Computed values

1. Ni12P5 [I4/m]: r2SCAN worst-axis ρ_0λ 18.9 ×10⁻¹⁶ Ω m²
2. Ba₂RhPtGa [P4/nmm, #129]: r2SCAN worst-axis ρ_0λ 69.2 ×10⁻¹⁶ Ω m²